Calculated properties

We ran BEEF-vdW on Hg3ZnS2Te2 [Pmm2] (+2.4% biaxial strain in the (001) plane) and found that its volume is 31 Å³/atom. When rhombohedral ordered GaSe0.5S0.5 [R3m, #160] (-0.5% uniaxial strain along [1-100]) is calculated with DD-RSH-CAM+SOC, the calculated smallest direct gap is 2.459 eV. We ran r²SCAN+D4 on orthorhombic potassium aurate(III) [Cmcm, #63] (+1.5% biaxial strain in the (001) plane, other dimensions held) and found that its calculated band gap is 1.8 eV. When tetragonal BeHgS2 [I-42d, #122] is calculated with TPSS, the hole mass (harmonic mean over directions) is 0.516 m_e. We ran DD-PBE0 on trigonal MgCdSSe [P3m1, #156] (-0.5% biaxial strain in the (0001) plane) and found that its calculated band gap is 2.6 eV. We ran r2SCAN on orthorhombic Si2CGe [Fmm2, #42] and found that its volume is 16 Å³/atom. When tetragonal CaRhCoP2 [I-4m2, #119] (+4.5% shear strain between [110] and [001]) is calculated with MACE-MPA-0 (machine-learned potential) (remark: without LO-TO splitting), the highest zone-center phonon is 340 cm-1. When NbAs [I41md] is calculated with PET-OMAD-S (machine-learned potential), the shear modulus (Hill average) is 75.43 GPa, the Young's modulus (Hill average) is 194.7 GPa, the elastic constant C11 is 242.3 GPa, the elastic constant C12 is 146.4 GPa, the elastic constant C13 is 110.3 GPa and the elastic constant C33 is 195.9 GPa. When monoclinic PdSiS4 [C2/m, #12] is calculated with rVV10, the formation energy is -0.5 eV/atom. We ran PBEsol on Sc2PdAu [Fm-3m] and found that its formation energy is -0.9 eV/atom. We ran HSE06 on tetragonal Mo4CoP [I422, #97] and found that its density of states within about 0.2 eV of the Fermi level is 0.576 states/eV per atom. When Sr2ScNbO6 [Fm-3m] is calculated with r²SCAN+D3(BJ)-ATM, the static dielectric constant is 106. We ran r2SCAN on Ir3Ga [P4/mmm] and found that its density of states within about 0.2 eV of the Fermi level is 0.776 states/eV per atom, its mean Fermi velocity is 4.637 10⁵ m/s, its Drude plasma energy (mean over directions) is 6.268 eV, its Drude plasma energy (in the basal plane) is 6.731 eV, its resistivity times mean free path, ρλ (mean over directions) is 7.399 10⁻¹⁶ Ω m² and its resistivity times mean free path, ρλ (in the basal plane) is 6.539 10⁻¹⁶ Ω m². When GaAl4P5 [I-4] (-1.6% biaxial strain in the (001) plane) is calculated with BEEF-vdW, the energy relative to the unstrained cell is 4.590 meV/atom and the mean in-plane stress, positive in tension is -2.213 GPa. We ran WC on cubic NbAl [P213, #198] (on the lattice of NbSn) and found that its density of states within about 0.2 eV of the Fermi level is 1.039 states/eV per atom. When tetragonal BaScSiF [P4/nmm, #129] is calculated with r2SCAN, the lowest optical phonon at the zone centre (negative if imaginary) is 62.26 cm⁻¹.